compound  symmetry  method  ΔHf [eV/atom]
Sr2CuPBi  P2_1/m  MACE-MPA-0 (machine-learned potential)  -0.7